Calculations on In substituting for Al (site 2 of 3) in WAl5 in P6322 (1 in 30) with r2SCAN yield an electronic DOS in a window of about ±0.4 eV centered on the Fermi energy of 0.176 states/eV per atom.
Calculations on a 2D form of HfZrSeS₃ with PET-OMAD-S+D3(BJ) (machine-learned potential) yield an E_mix (reference: HfZrSe₄ and HfZrS₄ sheets of the same type) of 0.188 meV per atom.
Calculations on a (110)-oriented VCoSi surface in F-43m, #216 (9.5 Å thick layer) with LDA (remark: doubtful: it includes the strain energy of another functional's geometry) yield a surface energy γ of 3.11 J/m².
With PET-OMat-S (machine-learned potential), we obtain for a (11-20)-oriented Al₂PSb surface in P3m1, #156 (14.3 Å thick layer) a surface energy γ of 0.42 J/m².
With LDA, we obtain for a (101)-oriented TlSe-type thallium indium telluride surface (8.1 Å thick layer) an ionization potential of 4.91 eV.
With PBE, we obtain for a (100)-oriented SrSnN₂ surface in P4/nmm, #129 (4.0 Å thick layer) a theoretical energy band gap of 0.45 eV.
Calculations on the Cl_O defect (5-fold site) in BaBe₃O₄ in P-62c, #190 (sublattice concentration 1/32) with PBEsol yield a net magnetic moment of the simulation cell (spin only) of 1 μB and a maximum local spin moment of 0.030 μB.
Calculations on In5As4Sb in R3m with PBEsol yield a lattice parameter a of 4.367 Å and a length of lattice vector c of 53.56 Å.
Calculations on the (11-20) surface of Ga2NAs in P3m1 (3.6 Å film) with PBE yield a surface energy γ of 0.02 J/m².
With MACE-MPA-0+D3(BJ) (machine-learned potential), we obtain for a neutral Mg vacancy in MgZnO2 in R-3m (under -1.6% of biaxial strain in the (0001) plane ({111} on the underlying cubic axes), 28-atom cell, from the pure elements) a formation energy E_f of 6.54 eV.
With PBEsol, we obtain for the (001) surface of orthorhombic NaTaO3 in Pnma (8.2 Å film) a surface energy γ of 1.27 J/m².
Calculations on a (001)-oriented body-centered tetragonal indium metal surface (18.0 Å thick layer) with PBEsol yield an electronic DOS in a window of about ±0.2 eV centered on the Fermi energy of 0.491 states/eV per atom.